Relaxed structures from a DFT study of these cases:
- tetrakis(dimethylamido)hafnium adsorbed on bare β-Mo2N(001)
- the reaction Hf(NMe2)4 → C8H23HfN4* + H* (by C-H scission, on the surface's metal atoms; Hf(NMe2)4 = tetrakis(dimethylamido)hafnium) on bare β-Mo2N(001)
- the reaction Hf(NMe2)4 → Hf(NMe2)3* + NMe2* (Hf(NMe2)4 = tetrakis(dimethylamido)hafnium) on bare β-Mo2N(001)

They can include metastable forms and reference structures, such as a clean host or a free molecule. Learned potentials proposed many of the starting structures, and made any amorphous part.

A slab (C8H24HfMo64N36, net moment 0.3 μB), relaxed in r2SCAN+rVV10 with the first 48 atoms held:
133
Lattice="12.0144 0 0 0 12.0144 0 0 0 27.5" pbc="T T F"
Mo 3.004 0 6
Mo 9.011 0 6
Mo 0 3.004 6
Mo 6.007 3.004 6
Mo 3.004 6.007 6
Mo 9.011 6.007 6
Mo 0 9.011 6
Mo 6.007 9.011 6
N 4.505 1.502 6.11
N 10.513 1.502 6.11
N 1.502 4.505 6.11
N 7.509 4.505 6.11
N 4.505 7.509 6.11
N 10.513 7.509 6.11
N 1.502 10.513 6.11
N 7.509 10.513 6.11
Mo 0 0 6.221
Mo 6.007 0 6.221
Mo 3.004 3.004 6.221
Mo 9.011 3.004 6.221
Mo 0 6.007 6.221
Mo 6.007 6.007 6.221
Mo 3.004 9.011 6.221
Mo 9.011 9.011 6.221
Mo 1.502 1.502 7.975
Mo 7.509 1.502 7.975
Mo 4.505 4.505 7.975
Mo 10.513 4.505 7.975
Mo 1.502 7.509 7.975
Mo 7.509 7.509 7.975
Mo 4.505 10.513 7.975
Mo 10.513 10.513 7.975
N 3.004 0 8.085
N 9.011 0 8.085
N 0 3.004 8.085
N 6.007 3.004 8.085
N 3.004 6.007 8.085
N 9.011 6.007 8.085
N 0 9.011 8.085
N 6.007 9.011 8.085
Mo 4.505 1.502 8.196
Mo 10.513 1.502 8.196
Mo 1.502 4.505 8.196
Mo 7.509 4.505 8.196
Mo 4.505 7.509 8.196
Mo 10.513 7.509 8.196
Mo 1.502 10.513 8.196
Mo 7.509 10.513 8.196
Mo 11.992 0.019 9.976
N 1.511 7.513 10.036
N 4.493 10.513 10.042
N 1.501 1.498 10.055
N 7.503 1.499 10.079
N 4.504 4.502 10.084
N 10.517 4.524 10.077
N 7.522 7.523 10.078
N 10.526 10.512 10.052
Mo 2.981 2.978 10.211
Mo 9.002 3.021 10.175
Mo 0.027 6.038 10.19
Mo 6.023 5.996 10.177
Mo 3 9.005 10.16
Mo 9.038 9.023 10.194
Mo 5.98 11.993 10.192
Mo 3.059 0.024 10.324
Mo 0.019 3.004 10.256
Mo 6.003 2.99 10.303
Mo 3.005 6.021 10.322
Mo 9.018 6.009 10.297
Mo 6.006 9.015 10.308
Mo 12.013 8.97 10.315
Mo 9.004 12.004 10.282
Mo 10.509 1.504 11.934
Mo 4.54 7.474 11.923
Mo 7.532 10.522 11.949
N 11.951 0.033 12.026
Mo 4.538 1.513 11.968
Mo 1.494 4.485 11.988
Mo 7.515 4.509 11.959
Mo 10.492 7.489 11.966
Mo 10.436 10.448 12.046
Mo 1.442 10.617 11.986
Mo 7.564 1.492 12.06
Mo 1.558 1.561 12.135
Mo 10.534 4.427 12.062
Mo 4.532 4.51 12.063
Mo 7.505 7.472 12.057
Mo 4.605 10.522 12.145
Mo 1.462 7.496 12.156
N 11.99 5.991 12.331
N 3.078 8.963 12.282
N 6.058 0.033 12.353
H 0.024 2.989 12.409
N 3.063 3.036 12.402
N 8.987 3.012 12.366
N 6.027 5.982 12.393
N 8.966 8.972 12.393
C 1.792 0.565 14.165
N 1.29 11.173 14.156
N 4.676 10.114 14.347
H 2.858 0.563 14.411
N 1.662 7.49 14.402
H 4.946 7.992 14.356
Hf 2.572 9.53 14.443
H 11.445 10.196 14.438
H 11.361 11.974 14.406
H 1.889 5.379 14.505
H 3.408 6.277 14.505
H 6.432 8.916 14.538
H 11.739 8.291 14.721
C 11.962 11.119 14.739
C 5.366 8.907 14.814
H 4.688 0.146 14.892
C 2.379 6.299 14.874
H 11.846 6.541 14.897
H 1.28 1.118 14.964
H 6.249 11.356 15.023
C 0.359 7.484 15.091
C 5.17 11.223 15.171
H 11.999 11.137 15.834
H 5.282 8.802 15.905
H 2.38 6.236 15.969
H 0.484 7.601 16.175
H 4.978 11.032 16.234
N 2.515 9.711 16.515
H 2.001 11.752 16.626
H 3.249 7.765 16.881
C 2.241 10.912 17.278
C 2.934 8.661 17.42
H 3.108 11.206 17.89
H 3.786 8.979 18.042
H 1.401 10.768 17.978
H 2.131 8.366 18.114
